r2SCAN on HSE06 geometries gives a Ti interstitial defect in beta-Si3N4 (charge +2, spin 1, about S6 symmetry, nucleus: N with 3 Si at 1.70 to 1.73 Å, 4.47 Å from the atom with the most spin, mean of 6 alike) a C_Q(¹⁴N) of -2.36 MHz and a ∫(ρ↑ − ρ↓) dV over the atom's Voronoi cell of 0.002 electrons.

r2SCAN on HSE06 geometries predicts that a defect pair of a H interstitial defect and a N vacancy defect in α-GaN (charge +1, spin 1/2, about Cs symmetry, nucleus: N with 4 Ga at 1.90 to 1.95 Å, 4.76 Å from the atom with the most spin) (remark: this charge is never the stable one) has a C_Q(¹⁴N) of 0.22 MHz and a ∫(ρ↑ − ρ↓) dV over the atom's Voronoi cell of 0.028 electrons.

r2SCAN on HSE06 geometries gives Zn on Si's site in Si2N2O (space group Cmc21) (charge +1, spin 3/2, about C1 symmetry, nucleus: N with 2 Si at 1.74 to 1.75 Å and 1 Zn at 1.92 Å, 3.02 Å from the atom with the most spin) (remark: not fully relaxed) a C_Q(¹⁴N) of 4.18 MHz and a ∫(ρ↑ − ρ↓) dV over the atom's Voronoi cell of 0.714 electrons.